Simulation summary

Task: estimate the r²SCAN ΔSCF on r²SCAN+rVV10 geometries result for a C atom (bonded to 3 H and N; one of 6 alike) of intact adsorbed ZrCp(NMe2)3 on uncovered (111) face of aluminum (adsorbate coverage of 0.91 per nm²) (remark: its lab check passed, but had no case like this; partly dissociated, with a bond stretched by over 18%; the hole is probably overscreened in this small cell).
Answer: C 1s BE (vs. EF, one-point calibration to experiment) 285.75 eV

Task: estimate the PBEsol ΔSCF on r²SCAN+rVV10 geometries result for a C atom (bonded to 3 H and N; one of 2 alike) of intact adsorbed AlH3(NEtMe2) on uncovered (111) face of copper (adsorbate coverage of 1.14 per nm²) (remark: its lab check passed, but had no case like this; at best metastable, as a reacted form is lower; the hole is probably overscreened in this small cell; a charge-transfer final state, so the main line may lie higher).
Answer: C 1s BE (vs. EF, one-point calibration to experiment) 286.97 eV

Q: What does r²SCAN ΔSCF on r²SCAN+rVV10 geometries give for a C atom (bonded to O and 2 C, and to Ge of the surface) of intact adsorbed hexafluoroacetylacetone (enol) on clean Ge(100)-p(2×2) surface with asymmetric dimers (adsorbate coverage of 0.78 per nm²) (remark: its lab check passed, but had no case like this)?
A: The C 1s core-level binding energy (CLBE, from the surface's pre-adsorption vacuum level, aligned to one measured peak) is 290.85 eV.

Task: estimate the r²SCAN ΔSCF on r²SCAN+rVV10 geometries result for a C atom (bonded to H and 2 C; one of 4 alike) of intact adsorbed benzotriazole on bare monoclinic ZrO2(-111) (coverage 0.75 per nm²) (remark: its lab check passed, but had no case like this).
Answer: C 1s core-level binding energy (CLBE, from the surface's pre-adsorption vacuum level, aligned to one measured peak) 290.82 eV

Task: estimate the r²SCAN ΔSCF on r²SCAN+rVV10 geometries result for a C atom (bonded to 2 H and 2 C; C-C 1.53 to 1.54 Å) of intact adsorbed BuPO3H2 on OH-terminated amorphous Al₂O₃ (7.2 OH nm⁻²) (adsorbate coverage of 0.45 per nm²) (remark: its lab check passed, but had no case like this; one small patch, and a learned potential made the glass; the surface is metastable, as it has a lower form).
Answer: C 1s core-level binding energy (CLBE, from the surface's pre-adsorption vacuum level, aligned to one measured peak) 290.55 eV

Q: What does r²SCAN ΔSCF on r²SCAN+rVV10 geometries give for a C atom (in C2H5Zn; bonded to 2 H, C and Zn) of the adsorbed product of the step O-H* + ZnEt2 → O-ZnEt* + C2H6 on rutile SnO₂(110) bearing terminal and bridging OH at 4.7 and 4.7 nm⁻² respectively (adsorbate coverage of 0.78 per nm²) (remark: its lab check passed, but had no case like this; the product may have lower forms)?
A: The C 1s core-level binding energy (CLBE, from the surface's pre-adsorption vacuum level, aligned to one measured peak) is 288.79 eV.

Task: estimate the RPBE ΔSCF on r²SCAN+rVV10 geometries result for a C atom (in C12H33HfN4, which has no bond to the surface; bonded to 3 H and C; one of 4 alike) of reacted Hf(NEtMe)4 (turned into C12H33HfN4 (with H from the slab, with no bond to the surface)) on Ru(0001), with a full layer of H in fcc hollows (coverage 0.63 per nm²) (remark: its lab check passed, but had no case like this; other products may be lower; the hole is probably overscreened in this small cell).
Answer: C 1s BE (vs. EF, one-point calibration to experiment) 285.50 eV

Task: estimate the r²SCAN ΔSCF on r²SCAN+rVV10 geometries result for a C atom (bonded to H and 2 C; one of 2 alike) of intact adsorbed aniline on bare 4H-SiC(112̄0) (adsorbate coverage of 0.93 per nm²).
Answer: C 1s core-level binding energy (CLBE, from the surface's pre-adsorption vacuum level, aligned to one measured peak) 289.69 eV, EB(C 1s) − EB(substrate C 1s) 1.88 eV, initial-state contribution to the C 1s core-level shift relative to the substrate peak 1.08 eV and final-state relaxation term in BE(C 1s) − BE(substrate C 1s) 0.80 eV

Q: What does HSE06 ΔSCF on r²SCAN+rVV10 geometries give for a C atom (in C7H6O; bonded to H and 2 C; one of 5 alike) of reacted benzaldehyde (turned into C8H9O (with CH3 from the slab, on Si)) on amorphous SiO2 with 2.1 OSiMe3 and 2.1 OH per nm² (coverage 0.69 per nm²) (remark: its lab check passed, but had no case like this; one small patch, and a learned potential made the glass; the surface is metastable, as it has a lower form; other products may be lower)?
A: The C 1s core-level binding energy (CLBE, from the surface's pre-adsorption vacuum level, aligned to one measured peak) is 289.30 eV.

Q: What does r²SCAN ΔSCF on r²SCAN+rVV10 geometries give for a C atom (in C6H14N; bonded to 3 H and C; one of 4 alike) of the adsorbed product of the step SiH3* → SiH2* + H* (earlier: SiH3(NiPr2) dissociates at its bond to NiPr2) on bare anatase TiO2(101) (coverage 0.86 per nm²) (remark: its lab check passed, but had no case like this; the product may have lower forms)?
A: The C 1s core-level binding energy (CLBE, from the surface's pre-adsorption vacuum level, aligned to one measured peak) is 289.60 eV.

Task: estimate the PBEsol ΔSCF on r²SCAN+rVV10 geometries result for a C atom (in C2H5OZn; bonded to 2 H, O and C) of the adsorbed product of the step O-ZnEt* + N2O → O-Zn(OEt)* + N2 (earlier: ZnEt2 binds at O-H and loses Et as C2H6) on hydroxylated (0001) slab of wurtzite ZnO (bridging OH: 5.6 nm⁻²) (adsorbate coverage of 0.92 per nm²) (remark: its lab check passed, but had no case like this; the slab has an unscreened polarization field; the slab's own field lowers the top's lines by roughly 0.2 eV against the substrate's; the product may have lower forms).
Answer: C 1s core-level binding energy (CLBE, from the surface's pre-adsorption vacuum level, aligned to one measured peak) 289.25 eV

Q: What does PBEsol ΔSCF on r²SCAN+rVV10 geometries give for a C atom (in C4H13N2OSn; bonded to 3 H and N; one of 4 alike) of the adsorbed product of the step O-Sn(NMe2)3* + H2O → O-Sn(NMe2)2(OH)* + HNMe2 (earlier: Sn(NMe2)4 binds at O-H and loses NMe2 as HNMe2) on HfO₂(1̄11) (monoclinic, hydroxylated, 2.3 terminal OH nm⁻² + 2.3 bridging OH nm⁻²) (adsorbate coverage of 0.76 per nm²) (remark: its lab check passed, but had no case like this; the product may have lower forms)?
A: The C 1s core-level binding energy (CLBE, from the surface's pre-adsorption vacuum level, aligned to one measured peak) is 290.80 eV.

Task: estimate the PBEsol ΔSCF on r²SCAN+rVV10 geometries result for a C atom (bonded to 3 H and Si; one of 3 alike) of intact adsorbed trimethyl(pyrrolidino)silane on uncovered (110) face of tungsten (adsorbate coverage of 0.88 per nm²) (remark: its lab check passed, but had no case like this).
Answer: C 1s BE (vs. EF, one-point calibration to experiment) 284.22 eV

Task: estimate the PBEsol ΔSCF on r²SCAN+rVV10 geometries result for a C atom (in C9H21O3Ti; bonded to H, O and 2 C; one of 3 alike) of reacted Ti(OiPr)4 (split into C9H21O3Ti (on Mo and O) and C3H7O (on Mo)) on p(2×1)-O/Mo(110) (0.5 ML, threefold hollow) (adsorbate coverage of 0.55 per nm²) (remark: its lab check passed, but had no case like this; other products may be lower).
Answer: C 1s BE (vs. EF, one-point calibration to experiment) 286.05 eV

Task: estimate the PBEsol ΔSCF on r²SCAN+rVV10 geometries result for a C atom (in C2H6Si; bonded to 3 H and Si; one of 2 alike) of the adsorbed product of the step SiMe3* → SiMe2* + Me* (earlier: SiMe3(NMe2) dissociates at its bond to NMe2) on bare Pt(111) (coverage 0.94 per nm²) (remark: its lab check passed, but had no case like this; the program warned about the relaxation's electronic state; the product may have lower forms).
Answer: C 1s BE (vs. EF, one-point calibration to experiment) 283.49 eV

Task: estimate the HSE06 ΔSCF on r²SCAN+rVV10 geometries result for a C atom (in C8H13Pt; bonded to H and 2 C; one of 2 alike) of reacted Pt(MeCp)Me3 (split into C8H13Pt (on Ga and N) and CH3 (on Ga)) on pristine GaN (101̄0) facet (adsorbate coverage of 1.01 per nm²) (remark: its lab check passed, but had no case like this; other products may be lower).
Answer: C 1s core-level binding energy (CLBE, from the surface's pre-adsorption vacuum level, aligned to one measured peak) 289.87 eV

Task: estimate the HSE06 ΔSCF on r²SCAN+rVV10 geometries result for a C atom (in a molecule with no bond to the surface; bonded to 3 H and N; one of 3 alike) of intact adsorbed NMe3 on (OH + H)/Si(100)-(2×1) (one pair per dimer, all OH on one side of the row) (adsorbate coverage of 0.85 per nm²) (remark: the surface is metastable, as it has a lower form).
Answer: C 1s core-level binding energy (CLBE, from the surface's pre-adsorption vacuum level, aligned to one measured peak) 290.69 eV

Q: What does PBEsol ΔSCF on r²SCAN+rVV10 geometries give for a C atom (in C8H20N2OTa; bonded to 2 H, N and C; one of 2 alike) of the adsorbed product of the step O-Ta(NtBu)(NEt2)2* + H2O → O-Ta(NtBu)(NEt2)(OH)* + HNEt2 (earlier: Ta(NtBu)(NEt2)3 binds at O-H and loses NEt2 as HNEt2) on OH-terminated amorphous InGaZnO₄ (6.9 OH nm⁻²) (adsorbate coverage of 0.86 per nm²) (remark: its lab check passed, but had no case like this; one small patch, and a learned potential made the glass; the surface is metastable, as it has a lower form; the product may have lower forms)?
A: The C 1s core-level binding energy (CLBE, from the surface's pre-adsorption vacuum level, aligned to one measured peak) is 289.72 eV.

Q: What does PBEsol ΔSCF on r²SCAN+rVV10 geometries give for a C atom (bonded to 3 C and Ru) of intact adsorbed Ru(EtCp)2 on bare cubic TaN(100), distorted (coverage 0.65 per nm²) (remark: its lab check passed, but had no case like this; the thin slab distorts; the surface is metastable, as it has a lower form; a lower magnetic state wasn't used; partly dissociated, with a bond stretched by over 18%; the slab is probably too thin, so it may be 0.4 eV off; a bond of the surface opens)?
A: The C 1s BE (vs. EF, one-point calibration to experiment) is 284.87 eV.

Task: estimate the RPBE ΔSCF on r²SCAN+rVV10 geometries result for a C atom (in C2H6N; bonded to 3 H and N; one of 2 alike) of the adsorbed product of the step SiMe3* → SiMe2* + Me* (earlier: SiMe3(NMe2) dissociates at its bond to NMe2) on uncovered (111) face of rhodium (adsorbate coverage of 1.01 per nm²) (remark: its lab check passed, but had no case like this; the product may have lower forms).
Answer: C 1s BE (vs. EF, one-point calibration to experiment) 285.03 eV

Q: What does r²SCAN ΔSCF on r²SCAN+rVV10 geometries give for a C atom (in C4H10Al; bonded to 2 H, C and Al, and to Al of the surface) of reacted AlEt3 (split into C4H10Al (on Al and N) and C2H5 (on Al)) on pristine AlN (101̄0) facet (adsorbate coverage of 1.08 per nm²) (remark: its lab check passed, but had no case like this; other products may be lower)?
A: The C 1s core-level binding energy (CLBE, from the surface's pre-adsorption vacuum level, aligned to one measured peak) is 289.18 eV.

Task: estimate the PBEsol ΔSCF on r²SCAN+rVV10 geometries result for a C atom (in C6H6N; bonded to H and 2 C, and to Si of the surface) of reacted aniline (split into C6H6N (on Si) and H (on N)) on β-Si₃N₄ (101̄0) surface without adsorbates (adsorbate coverage of 0.76 per nm²) (remark: its lab check passed, but had no case like this; other products may be lower; less sure, as electrons probably drifted into a level that the hole pulls down).
Answer: C 1s core-level binding energy (CLBE, from the surface's pre-adsorption vacuum level, aligned to one measured peak) 291.47 eV

Task: estimate the r²SCAN ΔSCF on r²SCAN+rVV10 geometries result for a C atom (in C5H12AlO; bonded to 3 H and C, and to Ta of the surface) of reacted AlMe2(OiPr) (split into C5H12AlO (on Ta) and H (on Ta)) on uncovered (110) face of tantalum (adsorbate coverage of 0.81 per nm²) (remark: its lab check passed, but had no case like this; other products may be lower).
Answer: C 1s BE (vs. EF, one-point calibration to experiment) 284.68 eV

Q: What does r²SCAN ΔSCF on r²SCAN+rVV10 geometries give for a C atom (in C6H17N2OZr; bonded to 3 H and C; one of 2 alike) of the adsorbed product of the step O-Zr(NEtMe)3* + H2O → O-Zr(NEtMe)2(OH)* + HNEtMe (earlier: Zr(NEtMe)4 binds at O-H and loses NEtMe as HNEtMe) on hydroxyl-terminated hexagonal La₂O₃(0001) with a surface OH density of 10.0 nm⁻² (adsorbate coverage of 0.83 per nm²) (remark: its lab check passed, but had no case like this; one of several forms of this termination; the surface is metastable, as it has a lower form; the product may have lower forms; a little less sure, as it converged slowly)?
A: The C 1s core-level binding energy (CLBE, from the surface's pre-adsorption vacuum level, aligned to one measured peak) is 288.93 eV.